The (110) surface of zinc-blende SiGe (F-43m) (3.9 Å film, hydrogen-capped) was studied in PET-OMAD-S (machine-learned potential), where its surface energy γ relative to the bulk crystal and gas-phase H2 equals 0.216 J/m².
The (0001) surface of hexagonal-diamond Ge (P63/mmc) (6.7 Å film, hydrogen-capped) was studied in GGA-PBE, where its surface energy γ relative to the bulk crystal and gas-phase H2 equals 0.275 J/m².